First-principles data

r²SCAN molecular dynamics gives the recoil ejection of Cu from the surface of clean Cu(111) surface after addition of 6.1 F/nm² (out-of-plane outward kick to Cu, surface bonds 9 Cu-Cu and 1 Cu-F, 1.44 Å below the highest atom, 0.66 nm² cell, T 0 K) (remark: this method missed its lab check on differences between elements' cohesive energies; may be off, as the trajectory didn't conserve energy well; it probably has to squeeze past another atom; from the kinematics of one elastic head-on hit from behind, so not a sputtering threshold) a minimum He ion energy to give the threshold recoil of 25.1 eV, a minimum Ne ion energy to give the threshold recoil of 7.64 eV, a minimum Ar ion energy to give the threshold recoil of 5.90 eV, a minimum Kr ion energy to give the threshold recoil of 5.70 eV, a minimum Xe ion energy to give the threshold recoil of 6.36 eV and a minimum electron energy to give the threshold recoil of 142 keV.
r²SCAN molecular dynamics gives the recoil ejection of F from the surface of fluorinated bixbyite-type In₂O₃(111) with a bridging F density of 3.4 nm⁻² (velocity given to the outermost F atom at 50° from the outward normal, random unshadowed azimuth, F-In bonds to the surface: 2, 1.78 nm² cell, T = 0 K) (remark: not checked against measurements; a weaker kick sends it skimming sideways, and might free it in the end; from the kinematics of one elastic head-on hit from behind, so not a sputtering threshold) a minimum He ion energy to give the threshold recoil of 16.3 eV, a minimum Ne ion energy to give the threshold recoil of 9.36 eV, a minimum Ar ion energy to give the threshold recoil of 10.7 eV, a minimum Kr ion energy to give the threshold recoil of 15.5 eV, a minimum Xe ion energy to give the threshold recoil of 21.2 eV and a minimum electron energy to give the threshold recoil of 75.4 keV.
r²SCAN molecular dynamics predicts that the recoil ejection of S from the surface of initially bare Mo(110), then modified (added S: 1.2 per nm²) (kick along the outward normal to the S atom, which has 4 S-Mo bonds to the surface and is outermost, 0.84 nm² cell at 0 K) (remark: this method missed its lab check on differences between elements' cohesive energies; from the kinematics of one elastic head-on hit from behind, so not a sputtering threshold) has a minimum He ion energy to give the threshold recoil of 16.7 eV, a minimum Ne ion energy to give the threshold recoil of 6.94 eV, a minimum Ar ion energy to give the threshold recoil of 6.66 eV, a minimum Kr ion energy to give the threshold recoil of 8.22 eV, a minimum Xe ion energy to give the threshold recoil of 10.4 eV and a minimum electron energy to give the threshold recoil of 88.5 keV.
r²SCAN molecular dynamics predicts that the recoil ejection of Br from the surface of initially bare monoclinic HfO2(-111), then modified (added HBr: 0.8 per nm²) (kick along the outward normal to the Br atom, which has 3 Br-Hf bonds to the surface and is outermost, 1.31 nm² cell at 0 K) (remark: not checked against measurements; it probably comes clear as an ion, and the cost of making it neutral is counted; from the kinematics of one elastic head-on hit from behind, so not a sputtering threshold) has a minimum He ion energy to give the threshold recoil of 30.2 eV, a minimum Ne ion energy to give the threshold recoil of 8.53 eV, a minimum Ar ion energy to give the threshold recoil of 6.18 eV, a minimum Kr ion energy to give the threshold recoil of 5.49 eV, a minimum Xe ion energy to give the threshold recoil of 5.84 eV and a minimum electron energy to give the threshold recoil of 171 keV.
r²SCAN molecular dynamics predicts that the recoil ejection of Mo from the surface of single layer of MoS₂ (Mo sitting 1.56 Å below the top atom, 6-fold coordinated to substrate S, kicked straight out along the normal, lateral cell area 1.40 nm², 0 K) (remark: it probably has to squeeze past another atom; from the kinematics of one elastic head-on hit from behind, so not a sputtering threshold) has a minimum He ion energy to give the threshold recoil of 133 eV, a minimum Ne ion energy to give the threshold recoil of 35.6 eV, a minimum Ar ion energy to give the threshold recoil of 24.6 eV, a minimum Kr ion energy to give the threshold recoil of 20.5 eV, a minimum Xe ion energy to give the threshold recoil of 20.9 eV and a minimum electron energy to give the threshold recoil of 572 keV.
r²SCAN molecular dynamics predicts that the recoil ejection of Ta from the surface of bare cubic TaN(100) (Ta sitting 0.35 Å below the top atom, 5-fold coordinated to substrate N, kicked straight out along the normal, lateral cell area 0.77 nm², 0 K) (remark: not checked against measurements; r2SCAN probably overstates the slab's magnetism; from the kinematics of one elastic head-on hit from behind, so not a sputtering threshold) has a minimum He ion energy to give the threshold recoil of 109 eV, a minimum Ne ion energy to give the threshold recoil of 25.6 eV, a minimum Ar ion energy to give the threshold recoil of 15.6 eV, a minimum Kr ion energy to give the threshold recoil of 10.7 eV, a minimum Xe ion energy to give the threshold recoil of 9.47 eV and a minimum electron energy to give the threshold recoil of 508 keV.
r²SCAN molecular dynamics gives the recoil ejection of F from the surface of AlN(0001) with three F for every four top Al atoms (F sitting 0.49 Å below the top atom, 2-fold coordinated to substrate Al, kicked straight out along the normal, lateral cell area 1.00 nm², 0 K) (remark: not checked against measurements; the fragment may still share charge with the slab where its flight was stopped; from the kinematics of one elastic head-on hit from behind, so not a sputtering threshold) a minimum He ion energy to give the threshold recoil of 13.7 eV, a minimum Ne ion energy to give the threshold recoil of 7.87 eV, a minimum Ar ion energy to give the threshold recoil of 9.00 eV, a minimum Kr ion energy to give the threshold recoil of 13.0 eV, a minimum Xe ion energy to give the threshold recoil of 17.8 eV and a minimum electron energy to give the threshold recoil of 64.0 keV.
r²SCAN molecular dynamics predicts that the recoil ejection of I from the surface of (100) face of silicon, 2×1 reconstructed and covered with one hydrogen per dimer atom, after 3.4 hydrogen atoms per square nanometer are swapped for iodine (primary knock-on atom I in the topmost position, 1 I–Si bond to the slab, directed along the normal toward vacuum, 1.18 nm² cell, 0 K) (remark: this method missed its lab check on differences between elements' cohesive energies; from the kinematics of one elastic head-on hit from behind, so not a sputtering threshold) has a minimum He ion energy to give the threshold recoil of 35.3 eV, a minimum Ne ion energy to give the threshold recoil of 8.84 eV, a minimum Ar ion energy to give the threshold recoil of 5.75 eV, a minimum Kr ion energy to give the threshold recoil of 4.37 eV, a minimum Xe ion energy to give the threshold recoil of 4.19 eV and a minimum electron energy to give the threshold recoil of 202 keV.